Ag1 Au3 Zn4 (space group R-3m, #166)
functional: BLYP
density of states within about 0.2 eV of the Fermi level: 0.241 states/eV per atom